compound & symmetry & method & result \\
\hline
monoclinic In$_3$Ir$_2$Sr$_3$ & No. 12 & r²SCAN & N_4d(E$_F$) of Sr in states/(eV·Sr atom) 0.22; N_5d(E$_F$) of Ir in states/(eV·Ir atom) 0.56; N_5s(E$_F$) of In in states/(eV·In atom) 0.036; N_5p(E$_F$) of In in states/(eV·In atom) 0.41 \\
hexagonal InPt$_2$Dy & No. 194 & r²SCAN & ε$_2$^inter(3 eV) 10; ε$_2$^inter(5 eV) 7.8 \\
tetragonal AlRh$_3$La$_2$Si$_4$ & No. 115 & r²SCAN & distance between the nearest rhodium and silicon atoms 2.42 Å; distance between the nearest aluminum and silicon atoms 2.55 Å; distance between the nearest lanthanum and silicon atoms 3.19 Å \\
tetragonal ZnMgCa$_2$ & No. 123 & r²SCAN & unscreened Drude ħω_p 5.42 eV; minimum unscreened plasma energy over polarizations 5.32 eV; lowest plasmon frequency 10.73 eV; localised surface plasmon Q factor (−ε$_1$/ε$_2$) for 633 nm light 0.71; fraction of incident sunlight absorbed by an opaque specimen 29 %; T$_{lum}$ (film thickness 10 nm) 40 % \\